interstitial O in amorphous In-Ga-Zn oxide (In:Ga:Zn = 4:1:1), at a site where it rests at charge 0 as a peroxide ion, with O bonded to Zn at 2.08 Å, In at 2.16 Å, and O bonded to In at 2.18 Å, In at 2.31 Å, Zn at 2.36 Å; HISS (remark: a learned potential made the glass; not checked against measurements, and a related check on crystals missed; a single hole may be bound too weakly; one site in one model); U_eff -0.97 eV